DFT-r2SCAN predicts that ruthenium diffusion along the CSL heterointerface of Cu(111) and β-phase Si3N4(0001) (matched at 9:1 surface cells, rotated by 0°, Si3N4 strained by -0.3% and -0.3%) (remark: this method missed its lab check; an idealized interface; may depend on the cell's width) has a Ru interstitial(cy) migration barrier along [-101] of 2.28 eV and a Ru interstitial(cy) migration barrier along [1-21] of 2.28 eV.
r2SCAN+rVV10 gives the reaction I* + H* → HI(g) (recombinative desorption) at neighbouring atoms of two dimers in one row (Si-I and Ge-H) on otherwise clean Si(001)-2×1 (2.36 nm² cell) (remark: its k-points omit Γ, so the gap may be too wide) a top of the slab's occupied states referenced to vacuum before the step of -5.29 eV and a lowest unoccupied energy level of the starting slab with respect to vacuum of -4.71 eV.
optB88-vdW//rev-vdW-DF2 gives the elementary step Si2H6(ads) + Br(ads) → SiH3SiH2(ads) + HBr(ads) on Si-terminated TaSi2(10-12) at a precoverage of 7.9 Br nm⁻² (1.53 nm² cell) (remark: not checked against measurements; the surface itself rearranges; it may split as it lands; the layer rearranges into a higher form than its reference, and a lower one may exist; an adsorbed state may be short-lived; the layer has a lower arrangement that the search missed; may include a further rebuilding of the surface) a reaction energy with each species adsorbed separately of 0.64 eV.
r2SCAN+rVV10//rev-vdW-DF2 predicts that the elementary step AlH(CH3)Cl* + * → Al(CH3)Cl* + H* on NiAl(100) with Al termination (remark: this method puts whole depositions too far uphill) has a reaction energy with each species adsorbed separately of 0.08 eV.
r2SCAN+rVV10//rev-vdW-DF2 predicts that Al(CH3)2Cl* → Al(CH3)Cl* + CH3* on Al/Sc-terminated Al3Sc(111) with 10.3 Sc/nm² preadsorbed (1.16 nm² cell) (remark: the same calculation in rev-vdW-DF2 missed its lab check on clean surfaces' barriers; the surface itself rearranges; may include the slab's own magnetism; the program warned about an electronic state; an adsorbed state may be short-lived; it may split as it lands; the barrier may be too high, as the path starts above the reactants' lowest state) has a transition-state energy relative to the adsorbed reactant of 0.77 eV.
PBE0-D3(BJ)//ωB97X-D3(BJ) gives gaseous TeH(OtBu) (name: (tert-butoxo)hydridotellurium) (remark: not checked against measurements; the ion is at best metastable) an adiabatic ionization potential of 7.85 eV.
DFT-r2SCAN gives the complex formed by carbon on the oxygen site and gallium on the hafnium site (C_{O}–Ga_{Hf}) in ordered Hf0.5Zr0.5O2 (Pc) (polar orthorhombic phase, Hf and Zr in alternate (001) planes, charge +1, at a 4-fold site of O, C1 symmetry, local vibrational mode: the highest of 2) (remark: its lab check passed, but had no case like this) a ¹²C→¹³C isotope shift of the harmonic frequency for the defect's C atom of -24.9 cm⁻¹ and a Δω_harm (¹⁶O → ¹⁸O at an O site 1.45 Å from the defect C) of -10.0 cm⁻¹.
r2SCAN on HSE06 geometries gives the complex formed by fluorine on the oxygen site and zinc on the aluminum site (F_{O}–Zn_{Al}) in sapphire (Al2O3) (charge -1, spin 1/2, about C1 symmetry) (remark: this charge is never the stable one) a N↑ − N↓ summed over all Al atoms of 0.26 electrons, a N↑ − N↓ summed over all F atoms of 0.15 electrons, a N↑ − N↓ summed over all O atoms of 0.36 electrons and a N↑ − N↓ summed over all Zn atoms of 0.23 electrons.
DFT-r2SCAN gives an O atom (bonded to 1 Ga and 3 Zn; 2.90 Å from the defect) at an O vacancy (charge +2; the missing O was bonded to 2 Ga and 1 Zn; nearest metals Ga at 2.1 Å, Zn at 2.6 Å, Zn at 3.0 Å, Ga at 3.3 Å and Zn at 3.4 Å) in amorphous gallium zinc oxide with an atomic Ga:Zn ratio of 1:5 (remark: such values missed their lab check; a learned potential made the glass; the sign means little, as η is near 1) a C_Q(¹⁷O) of -2.99 MHz and an asymmetry η_Q of the quadrupole coupling tensor of 0.93.
r2SCAN+rVV10 gives the etch step (*O)2SiF2 + CHF3(g) → (*O)SiF3 + *OCHF2 (CHF3 breaking the Si-O back bond; once the site has reacted with 1 HF) on a-SiO2 surface at a coverage of 4.1 F nm⁻² (at the Si that starts bonded to F at 1.56, F at 1.57, O at 1.60 and O at 1.60 Å, whose 1.60 Å bond breaks, 1.45 nm² cell) (remark: one edge is a state of the slab's back; one patch of a glass that a learned potential made; one site of one small amorphous model; the surface is metastable, as it has a lower form) a highest occupied orbital energy of the initial slab on the absolute vacuum scale of -8.84 eV and a pre-reaction lowest unoccupied energy level of the slab with respect to vacuum of -2.33 eV.
DFT-r2SCAN gives an O atom (bonded to 1 In, 2 Ga and 1 Zn; 3.40 Å from the defect) at an O vacancy holding one H (charge -1; as H on metal; the missing O was bonded to 2 In and 1 Ga; nearest metals In at 1.8 Å, In at 1.8 Å, Ga at 2.1 Å, In at 3.1 Å and Ga at 3.2 Å) in amorphous In-Ga-Zn oxide (In:Ga:Zn = 4:2:3) (remark: such values missed their lab check; a learned potential made the glass; it may ionize in a larger cell; metals trap two of the electrons, and in HSE06 such forms are almost never as stable as charge +1) a C_Q(¹⁷O) of 2.01 MHz and an asymmetry η_Q of the quadrupole coupling tensor of 0.78.
B2GP-PLYP-D3(BJ)//ωB97X-D3(BJ) predicts that gaseous Fe(CO)3(NCMe) (name: (acetonitrile)tricarbonyliron) (remark: not checked against measurements; the double hybrid and the other functionals disagree; spin-contaminated; this method's vertical and adiabatic electronic energies are in an impossible order, so at least one is poor) has a vertical detachment energy of the rearranged anion of 0.74 eV.
PBEsol on HSE06 geometries predicts that Ga on Sn's site next to In on Sn's site in rutile SnO2 (P42/mnm) (charge -1, spin 1/2, about Cs symmetry, nucleus: Sn with 6 O at 2.06 to 2.08 Å, 4.79 Å from the atom with the most spin, mean of 2 alike) has an atomic spin population (Voronoi partitioning) of 0.000 electrons.
r2SCAN on r2SCAN+rVV10 geometries gives the reaction Si-O + H2S → Si-SH + H-O of one molecule with one Si-O bond in a-SiOCN (11 at.% H, Si40O40N18C10H14 supercell) (at one 1.61 Å bond picked as typical, with the attacked Si bonded to 2 O, 1 N and 1 C, and the leaving O to 2 Si at an angle of 152° to the bond) (remark: barely checked against measurements; the glass is a bond-switching model; probably about 0.2 eV too low, to judge by coupled cluster on molecules; the attacked bond doesn't fully break) a relative TS energy ΔE_TS (w.r.t. the gas-phase reactant and guest-free glass) of 2.77 eV and an activation barrier ΔE‡ referenced to the molecule's most stable precursor state at the bond of 1.96 eV.
transition-state theory on HSE06-D3(BJ)//r2SCAN+rVV10 gives the reaction Si3H8(g) + H* → Si2H5* + SiH4(g) (exchange with a surface group; the molecule's Si atom gives one of its own H atoms to the leaving group, and takes the surface's) at a surface Si atom on H-terminated Si(111) (1.15 nm² cell) (remark: not checked against measurements) a log10 reaction rate (s⁻¹ per free site, from the gas, 1 Torr, 400 °C) of -8.0, a log10 reaction rate (s⁻¹ per free site, from the gas, 1 Torr, 600 °C) of -5.8, a log10 reaction rate (s⁻¹ per free site, from the gas, 1 Torr, 800 °C) of -4.3, a log10 reaction rate (s⁻¹ per free site, from the gas, 1 Torr, 1000 °C) of -3.3, a lg(k/s⁻¹) for passage over the barrier from the adsorbed state at 400 °C of -0.2 and a lg(k/s⁻¹) for passage over the barrier from the adsorbed state at 600 °C of 2.6.
PBEsol on r2SCAN+rVV10 geometries predicts that perovskite CaTiO3 with 1 Na for Ca and 1 F for O in 8 formula units (lowest arrangement found, stress-free, space group Pm, pseudocubic axes a ≤ b ≤ c) (remark: not checked against measurements) has an average a-axis dynamical effective charge of titanium of 6.83 e, an average Born effective charge of Ti along the b axis of 6.48 e, a mean Ti Born charge Z* parallel to the c axis of 6.63 e, an average a-axis dynamical effective charge of oxygen of -3.11 e, an average Born effective charge of O along the b axis of -2.93 e and a mean O Born charge Z* parallel to the c axis of -3.05 e.